Simulation summary

Zr2VAl3 [R-3m]; DFT (PBEsol); heat of formation: -0.4 eV atom⁻¹